Computed values

- V in Al at 600 K: r²SCAN ΔV per solute atom -3.06 Å³
- Re solute in Al at 550 K: r²SCAN ΔV per solute atom -6.20 Å³